Relaxed structures from a DFT study of the ligand transfer F* + TiCl4 → Cl* + TiFCl3, which hands Cl to a top Al atom (originally bonded to 6 F; already with 1 Cl in place of as many F) on α-AlF3(01-12) at its sixfold site

They can include metastable forms and reference structures, such as a clean host or a free molecule. Learned potentials proposed many of the starting structures, and made any amorphous part.

A slab (Al48Cl5F143Ti), relaxed in r2SCAN+rVV10 with the first 56 atoms held:
197
Lattice="13.872 0 0 0.5614 13.8607 0 0 0 27.5" pbc="T T F"
F 6.68 0.451 6
F 13.616 0.451 6.001
F 3.353 3.916 6
F 10.285 3.914 6.001
F 6.958 7.379 6.001
F 13.898 7.383 6
F 3.633 10.847 6
F 10.57 10.849 6
F 1.965 0.369 7.363
F 8.901 0.369 7.363
F 3.991 1.794 7.396
F 10.927 1.794 7.397
F 5.574 3.834 7.363
F 12.509 3.834 7.362
F 0.663 5.26 7.395
F 7.6 5.259 7.396
F 2.246 7.3 7.363
F 9.181 7.299 7.362
F 4.272 8.725 7.396
F 11.207 8.725 7.395
F 5.854 10.765 7.363
F 12.791 10.765 7.363
F 0.944 12.19 7.396
F 7.88 12.19 7.396
Al 0.153 0.141 7.579
Al 7.089 0.141 7.579
Al 3.762 3.606 7.579
Al 10.697 3.606 7.58
Al 0.434 7.072 7.579
Al 7.37 7.071 7.579
Al 4.042 10.536 7.579
Al 10.978 10.537 7.579
Al 3.605 0.18 7.966
Al 10.541 0.18 7.967
Al 0.277 3.646 7.966
Al 7.214 3.645 7.967
Al 3.886 7.111 7.966
Al 10.822 7.111 7.965
Al 0.559 10.576 7.966
Al 7.494 10.576 7.966
F 6.93 1.913 8.076
F 13.866 1.913 8.076
F 2.002 3.298 8.083
F 8.938 3.297 8.086
F 3.603 5.378 8.076
F 10.539 5.378 8.075
F 5.611 6.763 8.085
F 12.546 6.763 8.082
F 7.211 8.843 8.075
F 14.147 8.843 8.077
F 2.283 10.227 8.084
F 9.219 10.228 8.083
F 3.883 12.308 8.076
F 10.819 12.308 8.077
F 5.891 13.693 8.084
F 12.827 13.693 8.084
F 11.074 3.342 9.42
F 0.811 6.808 9.419
F 7.747 6.807 9.424
F 4.423 10.256 9.415
F 11.355 10.272 9.425
F 8.04 13.729 9.417
F 4.125 3.352 9.456
F 1.079 13.751 9.453
F 3.28 0.621 9.599
F 10.247 0.605 9.62
F 6.9 4.068 9.616
F 13.846 4.066 9.613
F 3.573 7.518 9.62
F 10.502 7.539 9.613
F 7.182 11 9.616
F 14.116 10.997 9.616
F 5.467 0.593 10.844
F 4.565 12.4 10.833
F 12.406 0.607 10.937
F 0.668 2.012 10.926
F 7.615 2.013 10.879
F 2.137 4.063 10.923
F 9.06 4.066 10.868
F 4.27 5.471 10.938
F 11.205 5.488 10.876
F 5.734 7.523 10.877
F 12.666 7.539 10.869
F 0.949 8.95 10.877
F 7.88 8.948 10.887
F 2.412 10.988 10.873
F 9.346 10.997 10.882
F 11.498 12.414 10.887
Al 7.217 0.277 11.13
Al 10.81 3.747 11.135
Al 0.546 7.214 11.134
Al 7.484 7.205 11.141
Al 4.162 10.666 11.125
Al 11.1 10.676 11.142
Al 0.284 0.272 11.206
Al 3.884 3.73 11.211
Al 3.75 0.268 11.296
Al 0.41 3.752 11.339
Al 10.955 7.215 11.348
Al 10.688 0.285 11.359
Al 7.352 3.743 11.353
Al 4.019 7.204 11.357
Al 0.697 10.674 11.354
Al 7.634 10.677 11.351
F 3.504 2.011 11.628
F 10.421 2.048 11.614
F 5.613 3.399 11.615
F 12.524 3.431 11.598
F 7.102 5.507 11.617
F 14.023 5.521 11.593
F 2.261 6.895 11.616
F 9.202 6.891 11.613
F 3.776 8.973 11.609
F 10.704 8.978 11.615
F 12.814 10.347 11.616
F 5.879 10.355 11.611
F 7.384 12.441 11.614
F 14.32 12.425 11.624
F 2.579 13.787 11.603
F 9.491 13.814 11.609
F 6.898 0.741 12.87
F 10.485 4.221 12.864
F 7.176 7.674 12.879
F 14.099 7.69 12.866
F 3.856 11.144 12.862
F 10.79 11.139 12.88
F 0.048 0.664 12.966
F 0.785 3.519 13.04
F 3.636 4.127 12.974
F 4.753 13.794 12.997
F 11.067 0.009 13.075
F 7.738 3.468 13.074
F 11.341 6.945 13.07
F 4.416 6.954 13.071
F 1.087 10.402 13.077
F 8.024 10.412 13.075
F 2.186 0.661 14.389
F 9.074 0.656 14.373
F 4.283 2.076 14.38
F 11.214 2.161 14.394
F 12.632 4.172 14.353
F 0.943 5.639 14.383
F 7.868 5.611 14.416
F 2.39 7.604 14.4
F 9.326 7.572 14.426
F 4.562 9.07 14.395
F 11.476 9.083 14.412
F 6.006 11.039 14.407
F 12.942 11.043 14.442
F 1.254 12.524 14.449
F 8.179 12.546 14.425
Al 7.339 0.421 14.511
Al 10.906 3.898 14.51
F 5.74 4.087 14.461
Al 7.582 7.346 14.528
Al 0.65 7.368 14.51
Al 4.266 10.792 14.503
Al 11.199 10.821 14.53
Al 3.929 0.347 14.738
Al 0.426 0.409 14.707
Al 3.999 3.833 14.714
Al 0.512 3.901 14.835
Al 10.83 0.416 14.908
Al 7.49 3.864 14.922
Al 4.149 7.324 14.9
Al 11.094 7.335 14.912
Al 0.841 10.802 14.924
Al 7.773 10.794 14.914
F 0.163 2.133 15.009
F 2.28 3.5 15.035
F 5.694 0.067 15.066
F 12.595 0.076 15.091
F 7.188 2.047 15.147
F 9.287 3.554 15.077
F 10.769 5.538 15.137
F 3.804 5.555 15.096
F 5.956 7.022 15.106
F 12.896 7.031 15.09
F 0.518 9.003 15.132
F 7.458 8.997 15.132
F 2.653 10.48 15.106
F 9.571 10.494 15.113
F 4.142 12.46 15.096
F 11.055 12.473 15.123
F 3.696 0.712 16.436
F 0.232 4.308 16.43
F 7.261 4.28 16.517
F 3.863 7.767 16.479
F 10.813 7.757 16.496
F 0.555 11.178 16.519
F 7.448 11.223 16.489
Cl 10.417 0.962 16.945
Cl 0.978 0.343 17.116
Cl 4.25 3.392 17.118
Ti 2.751 1.72 17.862
Cl 1.47 3.093 18.916
Cl 3.729 0.671 19.459

A slab (Al48Cl5F143Ti), relaxed in r2SCAN+rVV10 with the first 56 atoms held:
197
Lattice="13.872 0 0 0.5614 13.8607 0 0 0 27.5" pbc="T T F"
F 6.68 0.451 6
F 13.616 0.451 6.001
F 3.353 3.916 6
F 10.285 3.914 6.001
F 6.958 7.379 6.001
F 13.898 7.383 6
F 3.633 10.847 6
F 10.57 10.849 6
F 1.965 0.369 7.363
F 8.901 0.369 7.363
F 3.991 1.794 7.396
F 10.927 1.794 7.397
F 5.574 3.834 7.363
F 12.509 3.834 7.362
F 0.663 5.26 7.395
F 7.6 5.259 7.396
F 2.246 7.3 7.363
F 9.181 7.299 7.362
F 4.272 8.725 7.396
F 11.207 8.725 7.395
F 5.854 10.765 7.363
F 12.791 10.765 7.363
F 0.944 12.19 7.396
F 7.88 12.19 7.396
Al 0.153 0.141 7.579
Al 7.089 0.141 7.579
Al 3.762 3.606 7.579
Al 10.697 3.606 7.58
Al 0.434 7.072 7.579
Al 7.37 7.071 7.579
Al 4.042 10.536 7.579
Al 10.978 10.537 7.579
Al 3.605 0.18 7.966
Al 10.541 0.18 7.967
Al 0.277 3.646 7.966
Al 7.214 3.645 7.967
Al 3.886 7.111 7.966
Al 10.822 7.111 7.965
Al 0.559 10.576 7.966
Al 7.494 10.576 7.966
F 6.93 1.913 8.076
F 13.866 1.913 8.076
F 2.002 3.298 8.083
F 8.938 3.297 8.086
F 3.603 5.378 8.076
F 10.539 5.378 8.075
F 5.611 6.763 8.085
F 12.546 6.763 8.082
F 7.211 8.843 8.075
F 14.147 8.843 8.077
F 2.283 10.227 8.084
F 9.219 10.228 8.083
F 3.883 12.308 8.076
F 10.819 12.308 8.077
F 5.891 13.693 8.084
F 12.827 13.693 8.084
F 4.137 3.341 9.425
F 11.076 3.344 9.42
F 0.815 6.791 9.415
F 7.747 6.809 9.426
F 4.432 10.264 9.417
F 8.024 13.737 9.42
F 11.343 10.284 9.451
F 1.079 13.748 9.455
F 3.291 0.601 9.616
F 10.236 0.603 9.612
F 6.894 4.073 9.614
F 13.839 4.052 9.62
F 3.575 7.535 9.616
F 10.509 7.531 9.615
F 7.202 10.998 9.621
F 14.105 11.018 9.6
F 0.957 8.935 10.835
F 2.42 10.988 10.845
F 5.45 0.6 10.869
F 12.401 0.598 10.919
F 0.663 2.005 10.938
F 7.595 2.022 10.88
F 2.125 4.058 10.881
F 9.057 4.073 10.87
F 4.271 5.481 10.887
F 11.214 5.485 10.876
F 5.739 7.531 10.883
F 12.676 7.523 10.873
F 7.891 8.95 10.891
F 9.358 11.003 10.938
F 4.569 12.408 10.879
F 11.492 12.406 10.921
Al 7.199 0.281 11.136
Al 3.875 3.739 11.143
Al 10.81 3.749 11.135
Al 0.554 7.2 11.125
Al 7.493 7.211 11.144
Al 4.171 10.672 11.129
Al 0.275 0.266 11.21
Al 11.109 10.667 11.204
Al 10.673 0.287 11.334
Al 7.346 3.75 11.349
Al 4.026 7.21 11.35
Al 0.703 10.665 11.296
Al 3.742 0.277 11.355
Al 0.41 3.738 11.359
Al 10.962 7.209 11.355
Al 7.642 10.68 11.363
F 3.493 2.041 11.618
F 10.414 2.055 11.592
F 5.593 3.425 11.613
F 12.525 3.428 11.616
F 7.096 5.513 11.615
F 14.039 5.507 11.61
F 2.27 6.889 11.61
F 9.207 6.88 11.617
F 3.776 8.976 11.614
F 10.711 8.959 11.622
F 5.884 10.348 11.611
F 12.842 10.324 11.603
F 7.374 12.443 11.616
F 14.328 12.408 11.628
F 2.565 13.794 11.616
F 9.476 13.825 11.594
F 6.865 0.747 12.867
F 3.569 4.204 12.883
F 10.495 4.229 12.865
F 7.185 7.678 12.881
F 14.122 7.678 12.862
F 3.853 11.139 12.867
F 11.057 0.045 13.03
F 0.029 0.665 12.974
F 1.14 10.336 12.999
F 10.871 11.055 12.965
F 4.123 0.006 13.079
F 0.804 3.483 13.074
F 7.729 3.479 13.07
F 4.413 6.939 13.072
F 11.355 6.943 13.078
F 8.022 10.415 13.083
F 9.027 0.714 14.288
F 4.254 2.142 14.435
F 11.198 2.169 14.355
F 5.717 4.1 14.429
F 12.652 4.128 14.407
F 0.952 5.601 14.389
F 7.87 5.62 14.404
F 2.4 7.567 14.415
F 9.34 7.579 14.441
F 4.568 9.074 14.406
F 6.023 11.047 14.402
F 13.006 11.058 14.4
F 1.224 12.476 14.393
F 8.175 12.566 14.439
Al 7.299 0.436 14.512
F 2.123 0.617 14.48
Al 3.972 3.878 14.533
Al 10.912 3.904 14.512
Al 0.659 7.323 14.503
Al 7.596 7.357 14.531
F 11.523 9.063 14.466
Al 4.293 10.81 14.506
Al 0.38 0.37 14.714
Al 0.881 10.741 14.741
Al 11.249 10.808 14.703
Al 10.761 0.441 14.82
Al 3.878 0.392 14.931
Al 0.541 3.858 14.906
Al 7.486 3.873 14.912
Al 4.17 7.326 14.91
Al 11.108 7.337 14.928
Al 7.789 10.806 14.92
F 12.527 0.056 15.021
F 10.985 12.535 14.991
F 5.679 0.09 15.088
F 0.198 2.087 15.111
F 7.171 2.072 15.141
F 2.346 3.556 15.11
F 9.286 3.574 15.08
F 3.851 5.53 15.135
F 10.786 5.539 15.13
F 5.965 7.023 15.103
F 12.919 7.012 15.105
F 0.533 8.992 15.091
F 7.454 9 15.136
F 2.648 10.458 15.058
F 9.56 10.476 15.116
F 4.136 12.436 15.145
F 0.658 11.095 16.433
F 3.642 0.786 16.53
F 0.255 4.309 16.482
F 7.209 4.306 16.493
F 10.825 7.707 16.524
F 3.863 7.766 16.485
F 7.46 11.221 16.497
Cl 10.337 0.967 16.866
Cl 11.809 10.814 17.167
Cl 1.128 13.785 17.164
Ti 13.66 12.021 17.966
Cl 0.918 10.808 19.342
Cl 12.546 13.228 19.366

A slab (Al48Cl5F143Ti), relaxed in r2SCAN+rVV10 with the first 56 atoms held:
197
Lattice="13.872 0 0 0.5614 13.8607 0 0 0 27.5" pbc="T T F"
F 6.68 0.451 6
F 13.616 0.451 6.001
F 3.353 3.916 6
F 10.285 3.914 6.001
F 6.958 7.379 6.001
F 13.898 7.383 6
F 3.633 10.847 6
F 10.57 10.849 6
F 1.965 0.369 7.363
F 8.901 0.369 7.363
F 3.991 1.794 7.396
F 10.927 1.794 7.397
F 5.574 3.834 7.363
F 12.509 3.834 7.362
F 0.663 5.26 7.395
F 7.6 5.259 7.396
F 2.246 7.3 7.363
F 9.181 7.299 7.362
F 4.272 8.725 7.396
F 11.207 8.725 7.395
F 5.854 10.765 7.363
F 12.791 10.765 7.363
F 0.944 12.19 7.396
F 7.88 12.19 7.396
Al 0.153 0.141 7.579
Al 7.089 0.141 7.579
Al 3.762 3.606 7.579
Al 10.697 3.606 7.58
Al 0.434 7.072 7.579
Al 7.37 7.071 7.579
Al 4.042 10.536 7.579
Al 10.978 10.537 7.579
Al 3.605 0.18 7.966
Al 10.541 0.18 7.967
Al 0.277 3.646 7.966
Al 7.214 3.645 7.967
Al 3.886 7.111 7.966
Al 10.822 7.111 7.965
Al 0.559 10.576 7.966
Al 7.494 10.576 7.966
F 6.93 1.913 8.076
F 13.866 1.913 8.076
F 2.002 3.298 8.083
F 8.938 3.297 8.086
F 3.603 5.378 8.076
F 10.539 5.378 8.075
F 5.611 6.763 8.085
F 12.546 6.763 8.082
F 7.211 8.843 8.075
F 14.147 8.843 8.077
F 2.283 10.227 8.084
F 9.219 10.228 8.083
F 3.883 12.308 8.076
F 10.819 12.308 8.077
F 5.891 13.693 8.084
F 12.827 13.693 8.084
F 4.136 3.337 9.425
F 11.073 3.34 9.422
F 0.803 6.819 9.439
F 7.746 6.806 9.42
F 4.429 10.265 9.415
F 1.092 13.743 9.42
F 8.025 13.738 9.424
F 11.343 10.292 9.459
F 3.284 0.605 9.613
F 10.227 0.592 9.617
F 13.84 4.041 9.62
F 6.897 4.069 9.615
F 3.58 7.536 9.614
F 10.519 7.538 9.613
F 7.2 11.003 9.618
F 14.103 10.987 9.607
F 2.414 10.996 10.835
F 5.448 0.6 10.868
F 12.39 0.615 10.881
F 0.67 2.004 10.923
F 7.596 2.019 10.886
F 2.126 4.048 10.891
F 9.061 4.07 10.883
F 4.286 5.474 10.882
F 11.214 5.48 10.872
F 5.739 7.533 10.88
F 12.682 7.529 10.916
F 7.885 8.952 10.883
F 9.354 11.006 10.946
F 4.555 12.41 10.875
F 11.493 12.412 10.935
F 0.961 8.941 10.95
Al 0.265 0.273 11.138
Al 7.2 0.28 11.142
Al 3.879 3.739 11.143
Al 10.814 3.745 11.138
Al 7.49 7.211 11.137
Al 4.161 10.669 11.127
Al 0.56 7.187 11.182
Al 11.107 10.671 11.215
Al 3.738 0.277 11.344
Al 4.028 7.206 11.349
Al 10.96 7.21 11.346
Al 0.7 10.684 11.318
Al 10.671 0.286 11.354
Al 0.411 3.733 11.368
Al 7.347 3.749 11.352
Al 7.634 10.681 11.359
F 3.491 2.038 11.619
F 10.413 2.051 11.602
F 5.594 3.418 11.616
F 12.528 3.408 11.617
F 7.094 5.512 11.613
F 14.031 5.479 11.601
F 2.289 6.856 11.595
F 9.202 6.881 11.596
F 3.77 8.973 11.61
F 10.708 8.964 11.623
F 12.841 10.341 11.63
F 5.874 10.353 11.603
F 7.368 12.445 11.615
F 14.3 12.444 11.569
F 2.546 13.803 11.607
F 9.475 13.825 11.614
F 6.865 0.745 12.876
F 13.83 0.661 12.907
F 3.567 4.205 12.883
F 10.519 4.211 12.876
F 0.311 7.531 12.924
F 7.19 7.677 12.873
F 3.841 11.138 12.864
F 1.16 10.585 13.035
F 10.867 11.078 12.973
F 4.126 -0.001 13.065
F 11.072 0.05 13.063
F 0.784 3.465 13.099
F 7.727 3.475 13.072
F 4.412 6.939 13.071
F 11.302 6.92 13.061
F 7.99 10.415 13.079
F 9.024 0.693 14.345
F 2.092 0.618 14.37
F 4.254 2.141 14.411
F 11.193 2.155 14.393
F 5.715 4.103 14.43
F 7.877 5.614 14.399
F 2.415 7.599 14.449
F 4.554 9.081 14.4
F 11.503 9.061 14.412
F 5.995 11.056 14.409
F 8.141 12.564 14.446
Al 7.286 0.434 14.526
Al 3.973 3.883 14.532
Al 10.908 3.892 14.532
F 12.657 4.1 14.48
F 0.986 5.578 14.481
Al 7.584 7.351 14.524
F 9.324 7.587 14.461
Al 4.264 10.809 14.508
F 12.986 11.16 14.45
Al 0.352 0.433 14.571
Al 0.674 7.313 14.659
Al 11.233 10.799 14.711
F 0.384 9.056 14.776
Al 0.838 10.77 14.821
F 1.208 12.551 14.776
Al 3.858 0.397 14.894
Al 10.765 0.43 14.888
Al 7.484 3.872 14.913
Al 4.167 7.331 14.914
Al 11.094 7.324 14.884
Al 7.758 10.799 14.915
Al 0.558 3.868 14.955
F 12.858 6.957 15.018
F 10.989 12.53 15.049
F 5.654 0.103 15.105
F 12.574 0.125 15.106
F 7.157 2.073 15.144
F 2.36 3.534 15.123
F 9.276 3.552 15.083
F 3.841 5.531 15.139
F 10.749 5.528 15.125
F 5.961 7.001 15.081
F 7.424 8.994 15.126
F 2.62 10.467 15.086
F 9.527 10.479 15.077
F 4.104 12.449 15.119
F 0.249 2.062 15.176
F 3.515 0.797 16.472
F 0.287 4.254 16.549
F 7.204 4.305 16.493
F 10.883 7.694 16.498
F 3.954 7.774 16.504
F 7.437 11.195 16.5
F 0.578 10.682 16.557
Cl 10.356 0.946 16.935
Cl 0.908 7.634 17.138
Cl 11.664 10.572 17.103
Ti 13.526 9.419 17.931
Cl 12.303 8.208 19.236
Cl 0.77 10.484 19.441

A slab (Al48Cl2F142), relaxed in r2SCAN+rVV10 with the first 56 atoms held:
192
Lattice="13.872 0 0 0.5614 13.8607 0 0 0 27.5" pbc="T T F"
F 6.68 0.451 6
F 13.616 0.451 6.001
F 3.353 3.916 6
F 10.285 3.914 6.001
F 6.958 7.379 6.001
F 13.898 7.383 6
F 3.633 10.847 6
F 10.57 10.849 6
F 1.965 0.369 7.363
F 8.901 0.369 7.363
F 3.991 1.794 7.396
F 10.927 1.794 7.397
F 5.574 3.834 7.363
F 12.509 3.834 7.362
F 0.663 5.26 7.395
F 7.6 5.259 7.396
F 2.246 7.3 7.363
F 9.181 7.299 7.362
F 4.272 8.725 7.396
F 11.207 8.725 7.395
F 5.854 10.765 7.363
F 12.791 10.765 7.363
F 0.944 12.19 7.396
F 7.88 12.19 7.396
Al 0.153 0.141 7.579
Al 7.089 0.141 7.579
Al 3.762 3.606 7.579
Al 10.697 3.606 7.58
Al 0.434 7.072 7.579
Al 7.37 7.071 7.579
Al 4.042 10.536 7.579
Al 10.978 10.537 7.579
Al 3.605 0.18 7.966
Al 10.541 0.18 7.967
Al 0.277 3.646 7.966
Al 7.214 3.645 7.967
Al 3.886 7.111 7.966
Al 10.822 7.111 7.965
Al 0.559 10.576 7.966
Al 7.494 10.576 7.966
F 6.93 1.913 8.076
F 13.866 1.913 8.076
F 2.002 3.298 8.083
F 8.938 3.297 8.086
F 3.603 5.378 8.076
F 10.539 5.378 8.075
F 5.611 6.763 8.085
F 12.546 6.763 8.082
F 7.211 8.843 8.075
F 14.147 8.843 8.077
F 2.283 10.227 8.084
F 9.219 10.228 8.083
F 3.883 12.308 8.076
F 10.819 12.308 8.077
F 5.891 13.693 8.084
F 12.827 13.693 8.084
F 4.139 3.339 9.424
F 11.076 3.34 9.425
F 0.811 6.804 9.423
F 7.748 6.805 9.424
F 4.421 10.269 9.424
F 11.356 10.268 9.423
F 1.093 13.735 9.424
F 8.028 13.735 9.424
F 3.295 0.603 9.616
F 10.231 0.603 9.616
F 6.903 4.068 9.617
F 13.84 4.067 9.616
F 3.576 7.533 9.616
F 10.51 7.532 9.615
F 7.183 10.997 9.616
F 14.12 10.998 9.616
F 5.459 0.596 10.881
F 12.396 0.597 10.881
F 0.67 2.015 10.883
F 7.605 2.015 10.884
F 2.131 4.061 10.882
F 9.067 4.062 10.883
F 4.277 5.48 10.884
F 11.213 5.48 10.883
F 5.739 7.527 10.881
F 12.674 7.526 10.879
F 0.949 8.944 10.883
F 7.885 8.945 10.885
F 2.412 10.992 10.879
F 9.347 10.991 10.879
F 4.559 12.41 10.882
F 11.494 12.409 10.88
Al 0.275 0.275 11.141
Al 7.21 0.275 11.142
Al 3.882 3.74 11.142
Al 10.819 3.741 11.144
Al 0.554 7.205 11.14
Al 7.491 7.206 11.142
Al 4.163 10.671 11.141
Al 11.099 10.671 11.141
Al 3.746 0.277 11.353
Al 10.681 0.277 11.352
Al 0.418 3.743 11.354
Al 7.353 3.744 11.353
Al 4.026 7.209 11.353
Al 10.961 7.208 11.353
Al 0.699 10.674 11.353
Al 7.634 10.674 11.353
F 3.495 2.041 11.615
F 10.431 2.041 11.614
F 5.599 3.419 11.611
F 12.536 3.419 11.612
F 7.103 5.507 11.615
F 14.04 5.506 11.614
F 2.272 6.885 11.611
F 9.207 6.885 11.612
F 3.776 8.972 11.616
F 10.712 8.972 11.614
F 5.88 10.349 11.612
F 12.817 10.349 11.61
F 7.384 12.437 11.615
F 14.321 12.437 11.614
F 2.554 13.813 11.61
F 9.488 13.814 11.608
F 6.905 0.738 12.879
F 13.849 0.742 12.878
F 3.577 4.204 12.879
F 10.519 4.209 12.88
F 7.185 7.67 12.881
F 14.119 7.665 12.876
F 3.857 11.136 12.879
F 10.79 11.133 12.878
F 4.134 0.001 13.072
F 0.804 3.472 13.075
F 7.74 3.472 13.071
F 4.418 6.937 13.071
F 11.35 6.939 13.072
F 1.093 10.398 13.069
F 8.025 10.401 13.072
F 11.631 13.857 13.066
F 2.122 0.619 14.426
F 9.062 0.623 14.397
F 4.266 2.137 14.406
F 11.194 2.133 14.369
F 5.728 4.089 14.424
F 12.664 4.082 14.437
F 0.937 5.602 14.421
F 7.867 5.606 14.414
F 2.399 7.557 14.408
F 9.336 7.556 14.425
F 4.542 9.072 14.413
F 11.485 9.072 14.414
F 6.01 11.023 14.417
F 12.95 11.023 14.384
F 1.215 12.53 14.391
F 8.159 12.536 14.41
Al 0.381 0.41 14.529
Al 7.316 0.41 14.529
Al 3.986 3.874 14.529
Al 10.921 3.875 14.532
Al 0.658 7.339 14.525
Al 7.592 7.343 14.532
Al 4.267 10.809 14.528
Al 11.204 10.807 14.528
Al 3.889 0.393 14.917
Al 10.818 0.403 14.915
Al 0.559 3.855 14.925
Al 7.492 3.859 14.917
Al 4.161 7.324 14.913
Al 11.101 7.325 14.918
Al 0.831 10.794 14.918
Al 7.775 10.792 14.915
F 5.687 0.087 15.096
F 12.614 0.094 15.072
F 0.256 2.053 15.136
F 7.195 2.055 15.13
F 2.36 3.55 15.1
F 9.291 3.559 15.089
F 3.859 5.523 15.128
F 10.8 5.524 15.134
F 5.962 7.026 15.104
F 12.903 7.023 15.097
F 0.534 8.992 15.118
F 7.471 8.991 15.133
F 2.631 10.487 15.092
F 9.577 10.49 15.1
F 4.142 12.451 15.137
F 11.085 12.459 15.127
F 3.603 0.821 16.495
F 0.275 4.276 16.505
F 7.202 4.277 16.497
F 3.855 7.747 16.489
F 10.816 7.749 16.497
F 7.482 11.217 16.493
Cl 10.458 0.968 16.945
Cl 14.306 11.332 16.95
